Calculated properties

Formula; System; Functional; Remark; ⁶⁷Zn NMR quadrupolar coupling parameter C_Q [MHz]; Asymmetry parameter η of the electric field gradient tensor
underdense amorphous InGaZnO4 of density 4.75 g/cm³; "Zn atom (bonded to 4 O; 3.52 Å from the defect) at an O vacancy holding one H (charge -1; as H on metal; the missing O was bonded to 1 In and 3 Zn; nearest metals Zn at 1.7 Å, In at 2.0 Å, Zn at 2.3 Å, Zn at 3.1 Å and Zn at 3.2 Å)"; DFT-r2SCAN; "such values missed their lab check; a learned potential made the glass; it may ionize in a larger cell; metals trap two of the electrons, and in HSE06 such forms are almost never as stable as charge +1"; 38.5; 0.40